r²SCAN run on CdPtSi in Pnma finished: mass density = 11.00 g/cm^3, average nearest-neighbor distance = 2.563 Å, a = 6.646 Å, lattice parameter b = 3.872 Å, length of lattice vector c = 7.877 Å, ⟨d_NN⟩ (Cd site, 16-fold coordination) = 3.150 Å
r²SCAN run on Sc2NbSb in Ama2 finished: mass density = 6.064 g/cm^3, average nearest-neighbor distance = 2.804 Å, a = 5.530 Å, lattice parameter b = 7.795 Å, length of lattice vector c = 7.740 Å, ⟨d_NN⟩ (Sc site, 14-fold coordination) = 3.208 Å